DFT results

RPBE//rev-vdW-DF2 run on the reaction Al(N(CH3)2)(EtCp)* → Al(EtCp)* + N(CH3)2* on Al/Ni-terminated NiAl(110) finished: energy barrier for the surface reaction from the adsorbed initial state = 0.58 eV
r²SCAN+rVV10 run on antipolar orthorhombic (Pbca) ZrO2 with La on 12.5% of the cation sites and Nb on 12.5% of the cation sites, stress-free, one quasi-random Zr24La4Nb4O64 cell finished: mean atomic charge of La from Bader analysis = 2.14 e, mean atomic charge of Zr from Bader analysis = 2.69 e, mean atomic charge of Nb from Bader analysis = 2.86 e, mean atomic charge of O from Bader analysis = -1.32 e
ωB97X-D3(BJ) run on gaseous Ga(acac)2⁺, singlet, cation of: bis(acetylacetonato)gallium finished: centre-to-ligand Ga–O distance = 1.839 angstrom, smallest O–Ga–O bond angle = 101 °, largest O–Ga–O bond angle = 114 °
transition-state theory on optB88-vdW//r²SCAN+rVV10 run on bare W(110), reaction Zr(NMe2)4 → C8H23N4Zr* + H* (by C-H scission; Zr(NMe2)4 = tetrakis(dimethylamido)zirconium) at a full inhibitor layer of acetylacetone (enol) (bound by Hacac → C5H7O2* + ½ H2; 2.7 per nm²), 1.48 nm² cell, gas at 10 Pa (remark: not checked against measurements; a product has no bond to the surface, and might desorb; an unconfirmed saddle; assumes that the H is carried off; with estimated vibrations) finished: log10(net TOF / s⁻¹) at 150 °C, without competing reactions = -18.4, log10(net TOF / s⁻¹) at 250 °C, without competing reactions = -16.3, log10(net TOF / s⁻¹) at 350 °C, without competing reactions = -14.8
rev-vdW-DF2 run on substitutional Re on the B site (Re_B) in freestanding monolayer h-BN (remark: depends on the cell's size; a lower bound, as the guest's own compounds aren't counted; not checked against measurements) finished: formation energy E_f of the neutral defect in the B-rich limit, relative to hcp Re = 8.90 eV, formation energy E_f of the neutral defect in the N-rich limit, relative to hcp Re = 6.35 eV
r²SCAN ΔSCF on r²SCAN+rVV10 geometries run on Ir(111) (clean surface), O atom (in Cl3OW; bonded to W, and to Ir of the surface) of reacted WOCl4 (split into Cl3OW (on Ir) and Cl (on Ir)), at a coverage of 0.98/nm² (remark: not checked against measurements; other products may be lower) finished: O 1s BE shift (after adding the work function of the surface without adsorbates, reference: O attached to W in WOCl4 vapor) = -3.02 eV, ΔBE_initial(O 1s) vs. O bonded to W in WOCl4(g), with Φ of the adsorbate-free surface added = -0.27 eV, O 1s BE shift due to final-state effects, referenced to O bound to W in WOCl4 vapor (WF of the adsorbate-free surface added to the BE) = -2.75 eV
RPBE//PBE0-D3(BJ) run on the gas-phase reaction CH2CHNH2 → CH2CHNH + H finished: ΔHr(T = 298 K) = 343.4 kJ mol⁻¹
HSE06 ΔSCF on r²SCAN geometries run on Si, (Sn(Si) + F(i)) complex, charge -1, atom: F with 1 Si at 1.82 Å, part of the defect (remark: such values missed their lab check, which had only other elements; one k-point can split like atoms by about 0.3 eV) finished: F 1s core-level binding energy shift relative to interstitial F in charge state +1 = -4.38 eV
PBE0-D3(BJ)//ωB97X-D3(BJ) run on the gas-phase ion-pair formation e⁻ + MoO2Et → Mo(O)Et⁺ (rearranged) + O⁻ + e⁻ (remark: not checked against measurements; a ground state's spin is unsure) finished: thermodynamic threshold energy at 0 K = 12.54 eV
transition-state theory with Eckart tunneling on r²SCAN-D4//ωB97X-D3(BJ) run on oxidative insertion of Ru(dmbd)(CO)2 into SiH2Cl2 affording Ru(SiH2Cl)(dmbd)Cl(CO)2 in the gas phase, dmbd: 2,3-dimethylbutadiene (remark: the same calculation in ωB97M-V missed its lab check on rates; part of the path wasn't followed, so the barrier may be higher; overstated, as the saddle lies below the reactants; may be far slower at low pressure) finished: decadic logarithm of the reaction rate constant in cm³ per molecule per second at 100 °C in the high-pressure limit = -16.3, decadic logarithm of the reaction rate constant in cm³ per molecule per second at 200 °C in the high-pressure limit = -16.3, decadic logarithm of the reaction rate constant in cm³ per molecule per second at 300 °C in the high-pressure limit = -16.2, decadic logarithm of the reaction rate constant in cm³ per molecule per second at 400 °C in the high-pressure limit = -16.2
HISS run on wurtzite AlN [P63mc], Ca on Al's site, net spin 1 μB at charge 0 and 0 μB at charge -1 (remark: such values missed their lab check) finished: FWHM at 0 K of the luminescence from electron capture by a centre of charge 0 = 0.58 eV
B2GP-PLYP-D3(BJ)//ωB97X-D3(BJ) run on gas-phase ion-pair formation e⁻ + HfCp(OMe)3 → HfCp(OMe)2⁺ + OCH3⁻ + e⁻ (remark: not checked against measurements) finished: thermodynamic threshold energy at 0 K = 9.01 eV
transition-state theory on rev-vdW-DF2//r²SCAN+rVV10 run on bare Ru(0001), reaction Ru(tmm)(CO)3 → C7H5O3Ru* + H* (by C-H scission; Ru(tmm)(CO)3 = tricarbonyl(trimethylenemethane)ruthenium) at a full inhibitor layer of 3-hexyne (bound by hexyne → C6H9* + ½ H2; 3.2 per nm²), 1.57 nm² cell, gas at 10 Pa (remark: not checked against measurements; the inhibitors move aside, over an unknown barrier; with estimated vibrations) finished: Arrhenius activation energy Ea with the adsorbed state as initial state, T = 250 °C = 1.91 eV, lg(k/s⁻¹) for the reaction starting from the adsorbed state, 250 °C = -6.0, base-10 logarithm of the reverse rate coefficient in s⁻¹ at 250 °C = 4.6, log10 of the reactive sticking probability at 250 °C = -21.3
PBEsol + spin-orbit coupling + Landauer transport run on bcc W(110) metal-to-metal contact with an interfacial layer of melt-quenched W2C, ca. 10 Å thick, 3 small samples computed, value for the lowest in energy, bottom layer written first and top layer last, close-packed atomic rows parallel (remark: the same calculation in r2SCAN missed its lab check on sharp joins of pure metals; a learned potential made the glass; the film has reacted with the leads) finished: resistance-area product = 3.13 fΩ m², mean probability of electron backscattering at the interface = 69.9 %, Landauer G/A = 0.2236 ×10¹⁵ S/m²
r²SCAN run on a-InGaZnO (In:Ga:Zn = 2:3:1), Ga atom (bonded to 5 O; 3.53 Å from the defect) at an O vacancy holding one H (charge -1; as H on metal; the missing O was bonded to 1 In and 2 Ga; nearest metals Ga at 1.6 Å, Ga at 2.2 Å, In at 2.5 Å, Ga at 2.7 Å and Ga at 3.5 Å) (remark: such values missed their lab check; a learned potential made the glass; it may ionize in a larger cell; metals trap two of the electrons, and in HSE06 such forms are almost never as stable as charge +1; the sign means little, as η is near 1) finished: gallium-71 quadrupolar coupling C_Q = 8.6 MHz, EFG asymmetry parameter η = 0.95
PBEsol ΔSCF on r²SCAN+rVV10 geometries run on clean TiN(100) slab, Si atom (bonded to O and 3 C) of intact adsorbed SiMe3(OMe), at a coverage of 0.86/nm² (remark: its lab check passed, but had no case like this; the hole is probably overscreened in this small cell) finished: BE(Si 2p3/2) relative to the Fermi edge with single-line experimental calibration = 102.63 eV